First-principles data

Calculations on a surface Si atom (bonded to 3 N and H; 0.4 Å below the adsorbate-free surface's top heavy atom; one of 3 alike) beside intact adsorbed trisilylamine on bare (0001) β-Si3N4 (adsorbed at a surface density of 0.67 × 10¹⁴ per cm²) with r2SCAN+rVV10 (remark: the surface is metastable, as it has a lower form; at best metastable, as a reacted form is lower) yield a shortest Si-N bond distance of 1.61 Å, a largest bond length d(Si–N) of 1.77 Å and a length of the Si–H bond of 1.65 Å.